Simulation summary

formula, space group, case, method, remark, result
CdTe, F-43m, "in tension along [110], other stresses relaxed", DFT (r2SCAN), this method missed its lab check, ideal strength in tension (first peak of the true stress vs. strain curve) 4.93 GPa; σ_ideal/E 0.123
La2O3, P-3m1, "A-type structure, in tension along [0001], other stresses relaxed", DFT (PBEsol), the same calculation in r2SCAN missed its lab check, ideal strength in tension (first peak of the true stress vs. strain curve) 11.6 GPa
Σ5 (310)[001] symmetric tilt grain boundary in fcc Ag, -, "elongated perpendicular to the interface at 0 K, in-plane lattice constrained, 40-site bicrystal, least width 4.1 Å, interfaces separated by 13 Å, 450 eV cutoff", DFT (r2SCAN), not checked against measurements; usually a few % past an instability, ideal tensile strength (maximum normal stress) 9.4 GPa
Si, Fd-3m, "ordered alloy with C on 1 of 32 Si sites, neutral Si31C cell of symmetry I-43m, in tension along [111], other stresses relaxed", RPBE, not checked against measurements; earlier instabilities weren't tested; the crystal gives way abruptly, ideal strength in tension (first peak of the true stress vs. strain curve) 16.4 GPa; nominal tensile strain at the stress maximum 12.2 %
cubic indium phosphide (InP), No. 216, "uniaxial tension along [111] superimposed on a constant hydrostatic pressure of 4 GPa, other stress components relaxed, stress and strain relative to the hydrostatic state", RPBE, not checked against measurements; in r2SCAN an instability sets in before the peak, ideal strength in tension (first peak of the true stress vs. strain curve) 14.1 GPa; nominal tensile strain at the stress maximum 18.8 %
orthorhombic nickel silicide (NiSi), No. 62, "MnP-type phase, cell edges b < a < c, stretched along [100] with zero transverse and shear stresses", DFT (PBEsol), "the same calculation in r2SCAN missed its lab check; not well converged with the k-mesh, so an early peak may not be real", ideal strength in tension (first peak of the true stress vs. strain curve) 4.51 GPa
GaN, P63mc, "wurtzite structure, under a constant hydrostatic pressure of 8 GPa, in tension along [0001], other stresses relaxed, stress and strain counted from the hydrostatic state", HSE06 on r²SCAN geometries, not checked against measurements, "ideal strength in tension, estimated at the strain where the r2SCAN stress peaks 45.0 GPa"
aluminum nitride (AlN), No. 186, "ordered alloy with Cd substituting for 1 of 8 Al atoms, wurtzite, charge-neutral Al7CdN8 supercell, space group P3m1, uniaxial tension along [0001], other stress components relaxed", DFT (r2SCAN), not checked against measurements; earlier instabilities weren't tested; the crystal gives way abruptly, ideal strength in tension (first peak of the true stress vs. strain curve) 33.6 GPa; nominal tensile strain at the stress maximum 13.8 %